r2SCAN-D4/SMD//B3LYP-D4 with no outer waters run on the aqueous conversion of [Co(C4H5NO4)(H2O)3] (octahedral, quartet, ligand bound by 1 amine N and 2 carboxyl O) to [Co(C4H5NO4)(H2O)4] (octahedral, quartet, ligand bound by 1 amine N and 1 carboxyl O), balanced by liquid water; ligand, in any protonation state: L-aspartate (remark: not checked against measurements) finished: standard Gibbs energy change at 25 °C = 18.3 kJ/mol
LC-ωPBE-D3(BJ)/SMD//B3LYP-D4 with no outer waters run on aqueous conversion of [Zn(C2H3O2)3(H2O)3]⁻ (octahedral, singlet, ligand bound by 3 carboxyl O) to [Zn(C2H3O2)3]⁻ (octahedral, singlet, ligand bound by 6 carboxyl O), balanced by liquid water; ligand, in any protonation state: acetate (remark: not checked against measurements) finished: standard Gibbs energy change at 25 °C = -27.2 kJ/mol